Ba2IrO4 (barium iridium oxide) in #10 was studied in vdW-DF-cx (remark: doubtful: it includes the strain energy of another functional's geometry), where its ΔH_f equals -1.9 eV/atom.